{"formula": "TiHfN₂", "sg": "P4/nmm, no. 129", "case": "2 + 2 superlattice", "xc": "MACE-MPA-0 (machine-learned potential)", "Hill-averaged shear modulus GH [GPa]": 137.2, "E_Hill [GPa]": 350.5, "Voigt-Reuss-Hill Poisson ratio ν_VRH": 0.278, "longitudinal sound velocity vl (polycrystalline) [km s⁻¹]": 6.747, "polycrystalline transverse sound velocity [km s⁻¹]": 3.743, "θD from elastic constants [K]": 561.8}
{"formula": "MoTi", "sg": "Pm3̄m, no. 221", "xc": "EAM (force field)", "Hill-averaged shear modulus GH [GPa]": 85.56, "E_Hill [GPa]": 221.2, "c11 [GPa]": 265.4, "c12 [GPa]": 134.1, "c44 [GPa]": 102.1, "Voigt-Reuss-Hill Poisson ratio ν_VRH": 0.293}
{"formula": "2H-AlP", "xc": "GGA-PBEsol", "Hill-averaged shear modulus GH [GPa]": 44.04, "E_Hill [GPa]": 113.0, "c11 [GPa]": 151.9, "c12 [GPa]": 61.30, "c13 [GPa]": 45.97, "c33 [GPa]": 171.8}
{"formula": "ZnMgSe₂", "sg": "P6₃mc, no. 186", "xc": "PET-OMAD-S+D3(BJ) (machine-learned potential)", "Hill-averaged shear modulus GH [GPa]": 18.08, "E_Hill [GPa]": 49.04, "c11 [GPa]": 83.16, "c12 [GPa]": 46.51, "c13 [GPa]": 39.27, "c33 [GPa]": 96.21}
{"formula": "cubic InP", "sg": "F4̄3m, no. 216", "case": "+2% uniaxial strain along [111]", "xc": "GGA-PBEsol", "Hill-averaged shear modulus GH [GPa]": 32.23, "E_Hill [GPa]": 82.72, "E_strained − E_unstrained [meV/atom]": 3.206, "applied uniaxial stress (σ > 0 for tension) [GPa]": 2.113, "Voigt-Reuss-Hill Poisson ratio ν_VRH": 0.283, "experiment": "unstrained InP (F-43m): shear modulus 33 GPa, Young's modulus 89 GPa, Poisson's ratio 0.36"}
{"formula": "AlGa₃P₄", "sg": "P3m1, no. 156", "xc": "GGA-PBEsol", "Hill-averaged shear modulus GH [GPa]": 49.95, "E_Hill [GPa]": 125.3, "c11 [GPa]": 158.3, "c12 [GPa]": 55.14, "c13 [GPa]": 38.46}
{"formula": "Fe₂SeS₃", "sg": "Pm, no. 6", "xc": "GGA-PBEsol", "Hill-averaged shear modulus GH [GPa]": 125.6, "E_Hill [GPa]": 299.4, "highest phonon frequency at q = 0 for the cell used in the calculation [1/cm]": 450.0, "excess enthalpy over a mechanical mixture of Pnnm FeS₂ and Pnnm FeSe₂ [meV/atom]": 24.02, "Voigt-Reuss-Hill Poisson ratio ν_VRH": 0.191, "longitudinal sound velocity vl (polycrystalline) [km s⁻¹]": 7.552}
{"formula": "SiC", "sg": "Cmmm", "case": "+4.5% shear strain between [010] and [100]", "xc": "PBE+D3(BJ)", "Hill-averaged shear modulus GH [GPa]": 56.53, "E_Hill [GPa]": 145.9, "E_strained − E_unstrained [meV/atom]": 1.174, "shear stress σs [GPa]": 0.619, "Voigt-Reuss-Hill Poisson ratio ν_VRH": 0.291, "experiment": "unstrained SiC (phase not stated): shear modulus 187 GPa (ceramic), Poisson's ratio 0.17 (ceramic grade SiC-1); unstrained SiC (α, P63mc): Young's modulus 466 GPa (ceramic, sintered, Hexoloy)"}
{"formula": "AlBP₂", "sg": "P3m1, no. 156", "case": "+1% biaxial strain in the (11-20) plane", "xc": "GGA-PBEsol", "Hill-averaged shear modulus GH [GPa]": 71.45, "E_Hill [GPa]": 173.6, "E_strained − E_unstrained [meV/atom]": 2.650, "average in-plane stress (σxx + σyy)/2 (tensile > 0) [GPa]": 2.680, "Voigt-Reuss-Hill Poisson ratio ν_VRH": 0.215}
{"formula": "purple plague (AuAl2)", "sg": "Fm-3m", "xc": "PET-OMAD-S (machine-learned potential)", "Hill-averaged shear modulus GH [GPa]": 36.29, "E_Hill [GPa]": 97.29, "c11 [GPa]": 133.2, "c12 [GPa]": 85.84, "c44 [GPa]": 48.33, "Voigt-Reuss-Hill Poisson ratio ν_VRH": 0.340}
{"formula": "LiNaCl₂", "sg": "P4/mmm, no. 123", "xc": "GGA-PBEsol", "Hill-averaged shear modulus GH [GPa]": 18.37, "E_Hill [GPa]": 45.76, "highest phonon frequency at q = 0 for the cell used in the calculation [1/cm]": 247.8, "excess enthalpy over a mechanical mixture of Fm3̄m LiCl and Fm3̄m NaCl [meV/atom]": 39.01, "Voigt-Reuss-Hill Poisson ratio ν_VRH": 0.246, "longitudinal sound velocity vl (polycrystalline) [km s⁻¹]": 5.025}
{"formula": "YPd2In", "sg": "Fm-3m", "xc": "PET-OMAD-S (machine-learned potential)", "Hill-averaged shear modulus GH [GPa]": 30.97, "E_Hill [GPa]": 85.02, "c11 [GPa]": 140.1, "c12 [GPa]": 96.65, "c44 [GPa]": 39.28, "Voigt-Reuss-Hill Poisson ratio ν_VRH": 0.372}